Calculated properties

In2AlSbSe6 in C2/c was studied in r2SCAN+rVV10, where its field gradient Vzz (In) equals -12.6 ×10²¹ V/m², its field gradient's asymmetry (In) equals 0.28, its quadrupole coupling size (In) equals 236 MHz, its highest NQR line (In) equals 39.1 MHz, its field gradient Vzz (Al) equals -2.10 ×10²¹ V/m² and its field gradient's asymmetry (Al) equals 0.09.